| compound | space group | method | result | observed |
|---|---|---|---|---|
| Mg2SeS | P-6m2 | hybrid DFT (HSE06) | calculated minimum direct band gap 3.59 eV; calculated Eg^SOC 3.31 eV | - |
| RbGaPo2 | C2/c | hybrid DFT (HSE06) | calculated minimum direct band gap 1.18 eV; calculated Eg^SOC 0.52 eV | - |
| La2HgPdO6 | P21/c | hybrid DFT (HSE06) | calculated minimum direct band gap 2.41 eV; calculated Eg^SOC 2.39 eV | - |
| AgNbO4 | P-1 | hybrid DFT (HSE06) | calculated minimum direct band gap 1.91 eV | - |
| β-Bi2O3 | - | HSEsol | calculated minimum direct band gap 2.64 eV; density 9.30 g/cc; formation energy ΔEcp relative to the most competing phases 7 meV atom⁻¹ | band gap = 2.58 eV (β, tetragonal), density = 9.14 g/cm³ (β, tetragonal) |
| La2HfTe4Se | Pnma | hybrid DFT (HSE06) | calculated minimum direct band gap 1.01 eV; calculated Eg^SOC 0.80 eV | - |
| Bi3Sb2Br5F10 | C2/m | hybrid DFT (HSE06) | calculated minimum direct band gap 4.36 eV; calculated Eg^SOC 3.53 eV | - |
| BaCaCuGaO3Se | P4/nmm | HSE06+D3 | calculated minimum direct band gap 1.94 eV; calculated Eg^SOC 1.86 eV; density 6.22 g/cc; formation energy ΔEcp relative to the most competing phases 34 meV atom⁻¹ | - |
| LiSiSe2 | P2/m | hybrid DFT (HSE06) | calculated minimum direct band gap 2.04 eV; calculated Eg^SOC 1.98 eV | - |
| BeWN2 | P63mc | hybrid DFT (HSE06) | calculated minimum direct band gap 2.05 eV; calculated Eg^SOC 1.80 eV; density 10.47 g/cc; formation energy ΔEcp relative to the most competing phases -102 meV atom⁻¹ | - |
| RbCaAgSnO4 | P2_1/m | hybrid DFT (HSE06) | calculated minimum direct band gap 2.81 eV; calculated Eg^SOC 2.55 eV | - |
| CuCd2ZnS4 | I-42m | hybrid DFT (HSE06) | calculated minimum direct band gap 1.02 eV | - |
| Os2As3Se | C2/m | hybrid DFT (HSE06) | calculated minimum direct band gap 0.97 eV; calculated Eg^SOC 0.79 eV | - |
| In2GeTe | P-4m2 | hybrid DFT (HSE06) | calculated minimum direct band gap 0.50 eV | - |
| δ-LiAlO2 | - | hybrid DFT (HSE06) | calculated minimum direct band gap 8.37 eV; density 3.54 g/cc; formation energy ΔEcp relative to the most competing phases 34 meV atom⁻¹ | density = 3.51 g/cm³ (δ) |
| Cs12HfSiTe2F16 | P-3m1 | hybrid DFT (HSE06) | calculated minimum direct band gap 3.13 eV | - |